First-principles data

With LDA on r²SCAN+rVV10 geometries, we obtain for paired Sc_Al substituents at the 180° DW on (10-10) in wz-AlN (IDB* zigzag inversion boundary, net charge 0 on the defect, crystal coordinates (0.333, 0.667, 0) and (-0.333, 0.333, -0.5) in the non-polar parent cell, defect density on the wall 1 per 93 Å², wall moving as a whole flat front) (remark: not checked against measurements) a ΔE_barrier for the DW to pass the defect, overall, easier direction of 3.151 eV, an overall migration barrier of the domain wall past the defect in the harder direction of 3.190 eV and an intrinsic domain-wall motion barrier (no defect) for the same wall area of 2.976 eV. Calculations on Si in place of Al paired with C in place of N at the 180° domain wall on (21-30) in wurtzite AlN (an IDB* with a kink every 2½ cells, whose step moves those kinks, charge 0, defect at (0.333, 0.667, 0) and (-0.333, 0.333, 0) of the non-polar parent's cell, one defect per 82 Å² of wall) with HSE06 on r²SCAN+rVV10 geometries (remark: not checked against measurements) yield a ΔE_barrier for the DW to pass the defect, overall, easier direction of 1.474 eV, an overall migration barrier of the domain wall past the defect in the harder direction of 1.546 eV and an intrinsic domain-wall motion barrier (no defect) for the same wall area of 1.011 eV.